Calculated properties

Q: What does r2SCAN-D4//ωB97X-D3(BJ) give for the gas-phase dissociation ZnMe(CH2Ph) → Zn(CH2Ph) + CH3 (remark: not checked against measurements)?
A: The bond dissociation energy at 0 K is 2.81 eV.

Q: What does B2GP-PLYP-D3(BJ)//ωB97X-D3(BJ) give for the gas-phase dissociative electron attachment e⁻ + GaMe2(dmae) → GaMe(dmae)⁻ + CH3 (dmae: 2-dimethylaminoethoxo) (remark: not checked against measurements)?
A: The thermochemical threshold energy at 0 K is 2.47 eV.

Task: estimate the PBEsol ΔSCF on r2SCAN geometries result for W replacing Ga in IGZO in P2/m (Ga and Zn ordered in rows, charge +3, atom: O with 1 W at 1.79 Å and 2 Zn at 2.11 Å, 1.8 Å from the defect) (remark: such values missed their lab check).
Answer: core-level O 1s binding-energy shift (relative to the same site in the perfect crystal) 2.28 eV and core-level O 1s binding-energy shift (relative to the mean over O's sites in the perfect crystal) 2.37 eV

Task: estimate the rev-vdW-DF2 result for ZrCl₄ adsorbed on TiN(111) terminated by a NH monolayer that continues the N sublattice (coverage 1.08 per nm², intact) (remark: not checked against measurements; an idealized termination).
Answer: adsorption energy (negative if bound) -1.42 eV